First-principles data

reactant complex of the gas-phase abstraction Ru(MeCp)2 + CH3 → Ru(cyclo[C(CH2)CHCHCHCH])(MeCp) + CH4, doublet state
functional: ωB97M-V//ωB97X-D3(BJ)
remark: not checked against measurements
enthalpy at 298 K relative to the separated reactants: -0.8 kJ/mol